intermediate in the aqueous cleavage of the In-Sb bond of InCl2(H2O)-SbH2 (a cluster model of InSb) by water, 3 further explicit waters, in pure water, hydrolysis; at this point: with the bond whole and no new group other than water on the metal | B3LYP-D4/C-PCM | In-Sb distance (bond to the leaving group) 3.014 Å